{"formula": "a-InGaZnO4", "case": "O atom (bonded to 1 In, 1 Ga and 1 Zn; 3.21 Å from the defect) at an O vacancy holding two H (charge 0; as two H on metals; the missing O was bonded to 2 In and 1 Zn; nearest metals In at 2.0 Å, In at 2.4 Å, Zn at 3.2 Å, Ga at 3.3 Å and Ga at 3.6 Å)", "xc": "LAK on r2SCAN geometries", "remark": "such values missed their lab check; a learned potential made the glass", "NQCC C_Q for ¹⁷O [MHz]": 4.99}